Computed values

formula & space group & system & theory & remark & result \\
\hline
GeH$_2$Br⁻ + Br dissociation channel of isolated GeH$_2$Br$_2$⁻ & - & - & ωB97M-V//ωB97X-D3(BJ) & not checked against measurements & dissociation energy at 0 K 2.18 eV \\
β-Si3N4 & P63/m & Ge on Si's site next to a vacancy of N, on the N site with 3 Si neighbours at a mean 1.74 Å, net spin 1 μB at charge -2 and 0 μB at charge -3, in a metastable form at charge -2 & HSE06 hybrid DFT & it has rearranged away from the named sites; such barriers missed their lab check, and real ones can be far lower & classical electron capture barrier at charge -2 from the configuration coordinate diagram 0.10 eV; Marcus barrier for electron capture in charge state -2 0.10 eV; activation barrier for capture of a hole at charge -3, Marcus model 2.16 eV \\
reaction dmap* + NH3* → Hdmap* + NH2* on Ni(111) & - & Hdmap: 1-dimethylamino-2-propanol, dmap: 1-dimethylamino-2-propoxide & harmonic transition-state theory on rev-vdW-DF2 & this method missed its lab check on barriers & log₁₀(k$_1$/s⁻¹), forward step, per site with θ = 1 for each adsorbed reactant, T = 200 °C 0.3; log₁₀(k$_1$/s⁻¹), forward step, per site with θ = 1 for each adsorbed reactant, T = 300 °C 2.3; log₁₀(k$_1$/s⁻¹), forward step, per site with θ = 1 for each adsorbed reactant, T = 400 °C 3.7; base-10 logarithm of the per-site reverse rate constant in s⁻¹ at 300 °C and unit coverages 9.4 \\
reaction TiNF* + H* → TiN* + HF* on N/Ti-terminated TiN(100) & - & - & r²SCAN+rVV10//rev-vdW-DF2 & the same calculation in rev-vdW-DF2 missed its lab check; freeing the products takes more than this barrier; a reactant or product has no intact minimum & activation energy E$_a$ (reference: reactants adsorbed separately) 2.26 eV \\
Al$_4$W & Cm & r2SCAN structure, axes c < a < b & r²SCAN + Boltzmann transport with a constant relaxation time & this method missed its lab check on Hall coefficients for a constant mean free path; the mean Hall coefficient's sign depends on the scattering that is assumed; so anisotropic that a polycrystal's value can lie far from the mean & direction-averaged ordinary low-field Hall coefficient R$_H$ at 295 K (negative for electrons) -4.63 ×10⁻¹⁰ m³/C \\
aqueous conversion of [VO(H3SiO4)(OH)2] (tetrahedral, singlet, ligand bound by 1 O, protonated at O ×3) to [VO2(H3SiO4)(H2O)3] (octahedral, singlet, ligand bound by 1 O, protonated at O ×3) & - & balanced by liquid water; ligand, in any protonation state: silicate & ωB97M-V/SMD//B3LYP-D4 with 12 explicit outer waters and a learned potential's vibrations & not checked against measurements; unsure by about 10 kJ/mol & standard free energy change ΔG° at 25 °C 14.0 kJ mol⁻¹ \\
a-InGaZnO$_4$ (cooling rate 270 K/ps) & - & O atom (bonded to 1 In and 3 Zn at 1.97 to 2.20 Å), defect-free, quenched sample 4 & r2SCAN meta-GGA & such values missed their lab check; a learned potential made the glass & C_Q(¹⁷O) 2.24 MHz; η$_Q$ 0.40 \\
AlRh & Pm-3m & B interstitial migration, at the highest saddle for diffusion in three dimensions, B next to 2 Al and 4 Rh & r2SCAN meta-GGA & - & energy ħω of the lower of the two B modes transverse to the diffusion path (frozen lattice) 78 meV; higher vibrational energy ħω of B perpendicular to the migration path (host atoms fixed) 99 meV \\
SiO$_2$ (amorphous, ordinary density, from bond switching) & - & one CH4 molecule, at one cell's lowest site, centred 3.2 Å from the nearest atom of the undisturbed glass, closest contact H to O 2.65 Å & r²SCAN on r²SCAN+rVV10 geometries & not checked against measurements; the glass is a bond-switching model & incorporation energy relative to the isolated gas species (negative if bound) -0.10 eV \\
Ge in place of one Si atom 4.4 Å below the Si-terminated C54-TiSi2(111) surface & - & axes a < b < c & rev-vdW-DF2 & the clean surface is partly reconstructed & perpendicular height of germanium measured from the outermost atoms of the clean surface -4.38 angstrom; distance of Ge from the ideal lattice position 0.01 angstrom; d$_{min}$(Ge–Si) 2.50 angstrom; d$_{min}$(Ge–Ti) 2.56 angstrom; AIM atomic charge q_Ge -0.59 e; greatest distance moved by a host atom 0.06 angstrom \\
an adlayer of CHC on Si-terminated Mo5Si3(110) & - & 1.01 nm² cell & rev-vdW-DF2 & not checked against measurements; the surface itself rearranges & adsorbate formation energy averaged over the layer, 7.0 nm⁻², with chemical potentials set by CH$_4$(g) and H$_2$(g) 3.34 eV; adsorbate formation energy averaged over the layer, 8.0 nm⁻², with chemical potentials set by CH$_4$(g) and H$_2$(g) 3.43 eV; adsorbate formation energy averaged over the layer, 9.0 nm⁻², with chemical potentials set by CH$_4$(g) and H$_2$(g) 3.57 eV; adsorbate formation energy averaged over the layer, 9.9 nm⁻², with chemical potentials set by CH$_4$(g) and H$_2$(g) 3.67 eV; adsorbate formation energy averaged over the layer, 11.9 nm⁻², with chemical potentials set by CH$_4$(g) and H$_2$(g) 3.87 eV \\
Nd/F co-substituted rutile TiO$_2$ (1 Ti-site Nd and 1 O-site F per 8 f.u.) & - & lowest arrangement found, stress-free, space group P1, the ideal rutile cell's axes a ≤ b, single domain at 0 K and fixed strain & DFT-LDA & the same calculation in r2SCAN+rVV10 missed its lab check; the rutile cell is partly reconstructed; the cell is polar, so this may be a frozen ferroelectric's response; undoped rutile TiO2 comes out much too soft & orientationally averaged static dielectric constant 34.6; static dielectric constant along a 29.9; static dielectric constant along b 30.1; static permittivity ε$_c$ 43.8 \\
amorphous InGaZnO_x (In/Ga/Zn molar ratio 4/2/3) & - & O atom (bonded to 2 In and 1 Ga at 1.83 to 2.14 Å), defect-free, quenched sample 4 & HSE06 on r²SCAN geometries & such values missed their lab check; a learned potential made the glass & C_Q(¹⁷O) 5.15 MHz \\
Ir(111) clean surface & - & reaction Cu(acac)2 → Cu(acac)* + acac* (dissociative adsorption), 1.02 nm² cell & r²SCAN+rVV10 & - & zero-point vibrational contribution to the energy of reaction, with the separated reactants as the zero of energy and the product as the final state -0.04 eV \\
HfO$_2$ (amorphous) contacted on both sides by Ti$_3$AlC(001) & - & O atom (bonded to 3 Hf at 1.98 to 2.27 Å; 4.3 Å into the amorphous HfO2 from the electrode's outer plane) in a stack & LAK ΔSCF on r²SCAN geometries & atoms' shifts narrowly missed their lab check; one small model of the interface; the stack's own moments are left out; the oxide's binding energies are probably too high & O 1s CEBE (zero at E$_F$, scale calibrated to one measured line) 531.07 eV \\
gas-phase dissociation Cu(OiPr)⁺ → Cu⁺ + OiPr & - & - & ωB97M-V//ωB97X-D3(BJ) & not checked against measurements & dissociation energy at 0 K 2.22 eV \\
product-side complex on the gas-phase ligand-exchange pathway from CoCl$_2$ + Al(CH$_3$)$_3$ to Co(CH$_3$)Cl + Al(CH$_3$)$_2$Cl & - & quartet & PW6B95-D3(BJ)//ωB97X-D3(BJ) & not checked against measurements & relative enthalpy ΔH at 298 K (isolated reactants taken as zero) -153.3 kJ mol⁻¹ \\
bare CoSi2(111), ending in a Si-Co-Si trilayer & - & surface Si atom (bonded to 3 Co and 2 Si, and to Cl of the adsorbate; level with the adsorbate-free surface's top heavy atom; one of 2 alike) beside intact adsorbed InCl3, coverage 0.91 per nm² & r²SCAN+rVV10 & at best metastable, as a reacted form is lower & length of the shortest silicon–cobalt bond 2.26 angstrom; largest bonded Si–Co distance 2.29 angstrom; shortest Si-Si bond distance 2.55 angstrom; length of the longest silicon–silicon bond 2.56 angstrom; Si–Cl bond length to the adsorbate 2.22 angstrom \\
an isolated pair of neutral Ti and Pd atoms & - & lowest electronic state found, relative to the separate atoms & scalar-relativistic CCSD(T) & not checked against measurements & pair potential V(r) at r = 1.3 Å 24.86 eV; pair potential V(r) at r = 1.4 Å 13.98 eV; pair potential V(r) at r = 1.5 Å 7.259 eV; pair potential V(r) at r = 1.6 Å 3.173 eV; pair potential V(r) at r = 1.8 Å -0.684 eV \\
thermal ALD of Mo on Mo(110) from MoCp(CO)2(NO), then NH3 & - & doses: 10 Pa for 2 s then 100 Pa for 10 s, with 5 s purges & a mean-field microkinetic model on rev-vdW-DF2 (worse than guessing on published processes) & this model missed its lab check; the model has no sink for the precursor's carbon, so any that stays limits growth; no growth of Mo, with solid C favoured; that may be false, as this functional puts deposition too far uphill; not yet steady & net Mo loading per cycle at T = 400 °C 0.026 atoms/nm² \\
interfacial C in the Cu(111)/Si$_3$N$_4$(0001) coincidence interface (beta polymorph of Si$_3$N$_4$) & - & one solute atom per 0.50 nm², matched at 9:1 surface cells, rotated by 0°, Si3N4 strained by -0.3% and -0.3% & RPBE & the same calculation in r2SCAN missed its lab check; an idealized interface, with no sites tried inside the Si3N4; the conductor would break within itself first; the fracture surfaces are metastable & Rice-Wang change in work of separation per solute atom, solute on the Cu fracture surface (negative if embrittling) 0.59 eV \\
gaseous Ge(dmamp)2 & - & name: bis(1-dimethylamino-2-methyl-2-propoxo)germanium & ωB97M-V//ωB97X-D3(BJ) & not checked against measurements; the ion is at best metastable & AEA with rearrangement upon electron attachment -0.60 eV; vertical detachment energy of the rearranged anion 0.68 eV \\
an isolated pair of neutral Ti and Sn atoms & - & lowest electronic state found, relative to the separate atoms & scalar-relativistic CCSD(T) & not checked against measurements & pair potential V(r) at r = 2 Å 1.513 eV; pair potential V(r) at r = 2.4 Å -1.226 eV \\
product-side complex on the gas-phase ligand-exchange pathway from TiCl$_4$ + AlI$_3$ to TiCl$_3$I + AlClI$_2$ & - & singlet & r²SCAN-D4//ωB97X-D3(BJ) & not checked against measurements & relative enthalpy ΔH at 298 K (isolated reactants taken as zero) -49.4 kJ mol⁻¹ \\